DFT results

compound  case  method  remark  O 1s core-electron binding energy shift (ΔCEBE) relative to O bound to O in an isolated O₃ molecule [eV]
hydroxylated α-cristobalite SiO₂(101) (single silanols, 4.9 OH/nm²)  O atom (in C4H12NO3Si; bonded to O and Si) of the adsorbed product of the step O-SiH2(NHtBu)* + O3 → O-SiH(NHtBu)(OOOH)* (earlier: SiH2(NHtBu)2 binds at O-H and loses NHtBu as tBuNH2), coverage = 0.61/nm2  PBEsol ΔSCF on r2SCAN+rVV10 geometries  not checked against measurements; the product may have lower forms; less sure, as electrons probably drifted into a level that the hole pulls down  -3.01